Crystal & System & Theory & Remark & Result \\
\hline
I in place of one Si atom in the top plane of the Si-terminated C49-TiSi2(021) surface & axes a < c < b, I relaxes off the site & BEEF-vdW on rescaled rev-vdW-DF2 geometries & the same calculation in rev-vdW-DF2 missed its lab check on pure metals; the real surface would probably be partly covered by its own adatoms & substitution energy (I taken from gaseous HI minus ½ H2, Si returned to solid Si) -1.62 eV; segregation energy (from the like site 5.4 Å deep, negative if this site is favored) -5.34 eV \\
B_Si in PtSi(011) (Si termination, depth 1.9 Å) & axis convention b < a < c & BEEF-vdW on rescaled rev-vdW-DF2 geometries & the same calculation in rev-vdW-DF2 missed its lab check on pure metals & substitution energy (B taken from gaseous BH3 minus 3/2 H2, Si returned to solid Si) 0.39 eV; segregation energy (from the like site 5.1 Å deep, negative if this site is favored) -0.10 eV \\
Al in place of one Sc atom 2.6 Å below the Al/Sc-terminated Al3Sc(111) surface & - & rev-vdW-DF2 & this method missed its lab check on pure metals & substitution energy (Al taken from solid Al, Sc returned to solid Sc) 2.19 eV; segregation energy (from the like site 4.9 Å deep, negative if this site is favored) -0.45 eV \\
In_Ir defect 0.8 Å beneath the Si-terminated (011) surface of IrSi & axis convention b < a < c, In relaxes away from the substitutional site & RPBE on rescaled rev-vdW-DF2 geometries & the same calculation in rev-vdW-DF2 missed its lab check on pure metals & substitution energy (In taken from gaseous InH3 minus 3/2 H2, Ir returned to solid Ir) -1.11 eV \\
P in place of one Pd atom in the top plane of the Pd(100) surface & - & r²SCAN+rVV10 on rescaled rev-vdW-DF2 geometries & the same calculation in rev-vdW-DF2 missed its lab check on pure metals & substitution energy (P taken from gaseous PH3 minus 3/2 H2, Pd returned to solid Pd) -2.10 eV; segregation energy (from the like site 3.9 Å deep, negative if this site is favored) -0.89 eV \\
single Ir-for-Al substitution in the surface plane of NiAl(110) with mixed Al/Ni termination & - & rev-vdW-DF2 & this method missed its lab check on pure metals & substitution energy (Ir taken from solid Ir, Al returned to solid Al) 1.74 eV; segregation energy (from the like site 4.2 Å deep, negative if this site is favored) 0.37 eV \\
single Ru-for-Al substitution 2.2 Å under the mixed Al–Ir termination of IrAl(110) & - & r²SCAN+rVV10 on rescaled rev-vdW-DF2 geometries & the same calculation in rev-vdW-DF2 missed its lab check on pure metals & substitution energy (Ru taken from solid Ru, Al returned to solid Al) 4.02 eV; segregation energy (from the like site 4.4 Å deep, negative if this site is favored) -0.40 eV \\
single Sn-for-Al substitution in the surface plane of CoAl(110) with mixed Al/Co termination & - & BEEF-vdW on rescaled rev-vdW-DF2 geometries & the same calculation in rev-vdW-DF2 missed its lab check on pure metals; run without spin, though it may be magnetic & substitution energy (Sn taken from solid α-Sn, Al returned to solid Al) -0.03 eV; segregation energy (from the like site 4.1 Å deep, negative if this site is favored) -2.03 eV \\
substitutional I at a site 3.0 Å below the Ru(10-10) surface & - & BEEF-vdW on rescaled rev-vdW-DF2 geometries & the same calculation in rev-vdW-DF2 missed its lab check on pure metals & substitution energy (I taken from gaseous HI minus ½ H2, Ru returned to solid Ru) 3.85 eV; segregation energy (from the like site 4.6 Å deep, negative if this site is favored) 0.12 eV \\
Ge_Ta defect at a depth of 0.6 Å in N-terminated ε-TaN(10-11) & Ge moves off-site on relaxation & r²SCAN+rVV10 on rescaled rev-vdW-DF2 geometries & the same calculation in rev-vdW-DF2 missed its lab check on pure metals & substitution energy (Ge taken from solid Ge, Ta returned to solid Ta) 1.70 eV \\
Hf in place of one Si atom 1.9 Å below the Si-terminated NbSi2(10-12) surface & - & rev-vdW-DF2 & this method missed its lab check on pure metals & substitution energy (Hf taken from solid Hf, Si returned to solid Si) 1.55 eV; segregation energy (from the like site 4.1 Å deep, negative if this site is favored) 0.11 eV \\
In_Al in Al3Ti(110) (Al termination, depth 5.4 Å) & - & r²SCAN+rVV10 on rescaled rev-vdW-DF2 geometries & the same calculation in rev-vdW-DF2 missed its lab check on pure metals & substitution energy (In taken from gaseous InH3 minus 3/2 H2, Al returned to solid Al) -1.33 eV \\
single Ti-for-Al substitution in the surface plane of RuAl(110) with mixed Al/Ru termination & - & BEEF-vdW on rescaled rev-vdW-DF2 geometries & the same calculation in rev-vdW-DF2 missed its lab check on pure metals & substitution energy (Ti taken from solid Ti, Al returned to solid Al) -0.27 eV; segregation energy (from the like site 4.2 Å deep, negative if this site is favored) 0.28 eV \\
Si in place of one Rh atom 2.2 Å below the Rh(111) surface & - & RPBE on rescaled rev-vdW-DF2 geometries & the same calculation in rev-vdW-DF2 missed its lab check on pure metals & substitution energy (Si taken from solid Si, Rh returned to solid Rh) -1.53 eV; segregation energy (from the like site 4.3 Å deep, negative if this site is favored) -0.38 eV \\
one tungsten atom incorporated on the silicon sublattice in the outermost plane of the silicon-terminated (021) face of ZrSi2 & axes c < a < b & BEEF-vdW on rescaled rev-vdW-DF2 geometries & the same calculation in rev-vdW-DF2 missed its lab check on pure metals & substitution energy (W taken from solid W, Si returned to solid Si) 3.38 eV; segregation energy (from the like site 5.6 Å deep, negative if this site is favored) 0.91 eV \\
Ru in place of one Al atom 5.3 Å below the Al-terminated Al3Ta(110) surface & - & r²SCAN+rVV10 on rescaled rev-vdW-DF2 geometries & the same calculation in rev-vdW-DF2 missed its lab check on pure metals & substitution energy (Ru taken from solid Ru, Al returned to solid Al) 0.90 eV \\
Na substituting for Ti in amorphous Ti42Si8N50 & arithmetic mean over sites & RPBE on r²SCAN geometries & not checked against measurements; a learned potential made the glass & substitution energy (against bulk Na and bulk Ti) 1.89 eV \\
Ga_Mo in MoSi2(112) (tetragonal, Si-terminated, site depth 3.1 Å) & - & BEEF-vdW on rescaled rev-vdW-DF2 geometries & the same calculation in rev-vdW-DF2 missed its lab check on pure metals & substitution energy (Ga taken from gaseous GaH3 minus 3/2 H2, Mo returned to solid Mo) 1.95 eV; segregation energy (from the like site 5.0 Å deep, negative if this site is favored) -0.48 eV \\
one boron atom incorporated in gamma-phase TiAl at the aluminum lattice site 2.7 Å below the (110) surface terminated by aluminum & Miller indices in the 4-atom cell setting & r²SCAN+rVV10 on rescaled rev-vdW-DF2 geometries & the same calculation in rev-vdW-DF2 missed its lab check on pure metals; the slab may have a lower magnetic state & substitution energy (B taken from gaseous BH3 minus 3/2 H2, Al returned to solid Al) 0.80 eV; segregation energy (from the like site 5.5 Å deep, negative if this site is favored) 0.11 eV \\
Ni in place of one Si atom 3.0 Å below the Co/Si-terminated CoSi(100) surface & - & BEEF-vdW on rescaled rev-vdW-DF2 geometries & the same calculation in rev-vdW-DF2 missed its lab check on pure metals; the clean slab may be magnetic & substitution energy (Ni taken from ferromagnetic solid Ni, Si returned to solid Si) 1.59 eV \\
one S atom in Mo(100) (substitutional site, top surface layer) & - & BEEF-vdW on rescaled rev-vdW-DF2 geometries & the same calculation in rev-vdW-DF2 missed its lab check on pure metals; run without spin, though it may be magnetic; metastable, as the impurity lies lower away from the site & substitution energy (S taken from gaseous H2S minus H2, Mo returned to solid Mo) -1.92 eV; segregation energy (from the like site 4.6 Å deep, negative if this site is favored) -3.76 eV \\
single Al-for-Ni substitution 1.6 Å under the mixed Ni–Si termination of NiSi(010) & axis convention b < a < c & RPBE on rescaled rev-vdW-DF2 geometries & the same calculation in rev-vdW-DF2 missed its lab check on pure metals; metastable, as a structure with a displaced host atom lies lower & substitution energy (Al taken from solid Al, Ni returned to ferromagnetic solid Ni) 1.46 eV; segregation energy (from the like site 5.0 Å deep, negative if this site is favored) -0.43 eV \\
Zn_Si in NiSi2(111) (Si termination, depth 4.6 Å) & - & rev-vdW-DF2 & this method missed its lab check on pure metals & substitution energy (Zn taken from solid Zn, Si returned to solid Si) -0.30 eV \\
substitutional Ge at a site 1.8 Å below the Cu(100) surface & - & RPBE on rescaled rev-vdW-DF2 geometries & the same calculation in rev-vdW-DF2 missed its lab check on pure metals & substitution energy (Ge taken from solid Ge, Cu returned to solid Cu) 0.14 eV; segregation energy (from the like site 5.4 Å deep, negative if this site is favored) 0.14 eV \\
substitutional C on the Ni site 0.7 Å below the Ni-terminated δ-Ni2Si(100) surface & axis convention b < a < c, C relaxes away from the substitutional site & BEEF-vdW on rescaled rev-vdW-DF2 geometries & the same calculation in rev-vdW-DF2 missed its lab check on pure metals; the clean slab may be magnetic & substitution energy (C taken from gaseous CH4 minus 2 H2, Ni returned to ferromagnetic solid Ni) 3.81 eV \\
substitutional W at the Ru site 0.2 Å below the Ru/Si-terminated (110) surface of CsCl-type RuSi & - & RPBE on rescaled rev-vdW-DF2 geometries & the same calculation in rev-vdW-DF2 missed its lab check on pure metals & substitution energy (W taken from solid W, Ru returned to solid Ru) 1.68 eV; segregation energy (from the like site 4.2 Å deep, negative if this site is favored) -0.12 eV \\
Si in place of one Al atom 4.7 Å below the Al(111) surface & - & r²SCAN+rVV10 on rescaled rev-vdW-DF2 geometries & the same calculation in rev-vdW-DF2 missed its lab check on pure metals & substitution energy (Si taken from solid Si, Al returned to solid Al) 0.55 eV \\
C in place of one Rh atom 2.3 Å below the Al/Rh-terminated RhAl(110) surface & C relaxes off the site & r²SCAN+rVV10 on rescaled rev-vdW-DF2 geometries & the same calculation in rev-vdW-DF2 missed its lab check on pure metals; metastable, as the impurity lies over 1 eV lower away from the site & substitution energy (C taken from gaseous CH4 minus 2 H2, Rh returned to solid Rh) 6.79 eV; segregation energy (from the like site 4.3 Å deep, negative if this site is favored) -0.40 eV \\
single Ru-for-Co substitution 3.8 Å under the mixed Co–Si termination of CoSi2(110) & - & BEEF-vdW on rescaled rev-vdW-DF2 geometries & the same calculation in rev-vdW-DF2 missed its lab check on pure metals & substitution energy (Ru taken from solid Ru, Co returned to ferromagnetic solid Co) 0.77 eV \\
Ni_Si in WSi2(112) (tetragonal phase, Si termination, depth 2.5 Å) & - & BEEF-vdW on rescaled rev-vdW-DF2 geometries & the same calculation in rev-vdW-DF2 missed its lab check on pure metals; metastable, as a structure with a displaced host atom lies lower & substitution energy (Ni taken from ferromagnetic solid Ni, Si returned to solid Si) 0.94 eV; segregation energy (from the like site 4.4 Å deep, negative if this site is favored) -0.49 eV \\
N in place of one Rh atom 3.3 Å below the Si-terminated MnP-type RhSi(011) surface & axes b < a < c, N relaxes off the site & RPBE on rescaled rev-vdW-DF2 geometries & the same calculation in rev-vdW-DF2 missed its lab check on pure metals & substitution energy (N taken from gaseous NH3 minus 3/2 H2, Rh returned to solid Rh) 3.74 eV \\
Ti_Mo defect 2.4 Å beneath the Si-terminated (110) surface of Mo3Si & - & RPBE on rescaled rev-vdW-DF2 geometries & the same calculation in rev-vdW-DF2 missed its lab check on pure metals & substitution energy (Ti taken from solid Ti, Mo returned to solid Mo) -0.58 eV; segregation energy (from the like site 4.1 Å deep, negative if this site is favored) 0.17 eV \\